DFT results

Compound & Symmetry & Functional & Colour CIELAB (L*) & Colour CIELAB (a*) & Colour CIELAB (b*) & Colour CIELAB (C*) \\
\hline
GaIr$_3$La$_3$ & Cmcm & r²SCAN & 75 & 1 & 0.00 & 1 \\